Task: estimate the SCAN result for AgCo2Sn (space group F-43m).
Answer: net moment 0.9 μB/atom

Q: What does DFT-r2SCAN give for SrMnPb2 (space group I4/mmm, no. 139) (remark: not the ground state)?
A: The net moment is 1.0 μB/atom.